Simulation summary

Ti4HfCN4 (R3m), -2.25% (0001) biaxial strain by LDA -> calculated energy band gap 0.00 eV
MoSeTe (P63mc), -1.6% (0001) biaxial strain by GW (G0W0@PBE) -> calculated energy band gap 0.91 eV